Simulation summary

## niobium pentoxide(100) surface (space group Pmmn), 9.5 Å thick layer
PBE results
remark: doubtful: it includes the strain energy of another functional's geometry
surface energy per unit area: 0.72 J/m2

## PtSi$_{2}$Ti(010) surface (space group P2$_{1}$/m), 7.4 Å thick layer
PBE results
remark: doubtful: it includes the strain energy of another functional's geometry
surface energy per unit area: 1.63 J/m2